We ran OFR2 on FeNi5 [P-6m2] and found that its density of states within about 0.2 eV of the Fermi level is 1.300 states/eV per atom, its spin polarisation near the Fermi level is -74.81 % and its largest spin moment on one atom is 2.553 μB.